Computed values

According to DFT (r2SCAN), Y₅Zn₄In (No. 123) has a minimum Y–Zn interatomic distance of 3.07 Å and a minimum Y–In interatomic distance of 3.26 Å.

At the r2SCAN+rVV10 level, CuP₄Se₄I (No. 64) shows a minimum P–P interatomic distance of 2.21 Å, a minimum Cu–P interatomic distance of 2.23 Å, a minimum P–Se interatomic distance of 2.26 Å and a minimum Cu–I interatomic distance of 2.62 Å.

According to DFT (r2SCAN), Ba₄PdRe₂O₁₂ (No. 12) has a minimum Re–O interatomic distance of 1.81 Å, a minimum Pd–O interatomic distance of 2.03 Å and a minimum Ba–O interatomic distance of 2.62 Å.

According to DFT (r2SCAN), La₃Zn₄Sn₂ (No. 12) has a minimum Zn–Zn interatomic distance of 2.53 Å, a minimum Zn–Sn interatomic distance of 2.73 Å and a minimum La–Zn interatomic distance of 3.17 Å.

According to DFT (r2SCAN), Ti₄Ni₁₅Pd (No. 123) has a minimum Ti–Ni interatomic distance of 2.48 Å and a minimum Ni–Pd interatomic distance of 2.53 Å.

At the DFT (r2SCAN) level, Sr₂RuIrSi₂ (No. 115) shows a minimum Ir–Si interatomic distance of 2.38 Å, a minimum Ru–Si interatomic distance of 2.38 Å and a minimum Sr–Si interatomic distance of 3.28 Å.

At the DFT (r2SCAN) level, Ti6Al2P (P-62m) shows a minimum Ti–P interatomic distance of 2.46 Å and a minimum Ti–Al interatomic distance of 2.70 Å.

According to DFT (r2SCAN), K₂CoH₅ (No. 123) has a minimum Co–H interatomic distance of 1.55 Å and a minimum K–H interatomic distance of 2.69 Å.

According to r2SCAN+rVV10, Ba2ScInTe5 (Cmc21) has a minimum In–Te interatomic distance of 2.72 Å, a minimum Sc–Te interatomic distance of 2.84 Å and a minimum Ba–Te interatomic distance of 3.46 Å.

At the DFT (r2SCAN) level, Ta3PdN (Cmcm) shows a minimum Ta–N interatomic distance of 2.13 Å and a minimum Ta–Pd interatomic distance of 2.73 Å.

According to DFT (r2SCAN), Pt₂Zn₂Ga (No. 164) has a minimum Pt–Zn interatomic distance of 2.52 Å and a minimum Pt–Ga interatomic distance of 2.56 Å.

At the DFT (r2SCAN) level, Ba₅Mg (No. 123) shows a minimum Ba–Mg interatomic distance of 3.77 Å and a minimum Ba–Ba interatomic distance of 4.25 Å.

At the DFT (r2SCAN) level, CrMn₆B₂ (No. 71) shows a minimum B–B interatomic distance of 1.81 Å, a minimum Mn–B interatomic distance of 2.18 Å, a minimum Cr–B interatomic distance of 2.39 Å and a minimum Cr–Mn interatomic distance of 2.45 Å.

According to DFT (r2SCAN), CrCoRu (No. 11) has a minimum Co–Co interatomic distance of 2.52 Å and a minimum Cr–Ru interatomic distance of 2.54 Å.

At the r2SCAN+rVV10 level, Sr₃AlSb₃ (No. 64) shows a minimum Al–Sb interatomic distance of 2.68 Å, a minimum Sr–Al interatomic distance of 3.29 Å and a minimum Sr–Sb interatomic distance of 3.33 Å.

At the DFT (r2SCAN) level, NiIr₂ (No. 63) shows a minimum Ir–Ir interatomic distance of 2.58 Å and a minimum Ni–Ir interatomic distance of 2.61 Å.